First-principles data

With rVV10, we obtain for SbSeH in P-1, triclinic (remark: without LO-TO splitting) a highest zone-center phonon frequency of 4190 cm-1.
Calculations on Ta2CrIr in P4/mmm, tetragonal with PBEsol yield a lowest optical phonon at the zone centre (negative if imaginary) of 109.4 cm⁻¹.
Calculations on CaPbZr2O6 in Imm2, orthorhombic with HSE06 yield a calculated band gap of 4.41 eV.
Calculations on MgCdZn2O4 in Cmmm, orthorhombic (+2.25% shear deformation between [010] and [001]) with HSE06 yield a calculated band gap of 2.52 eV.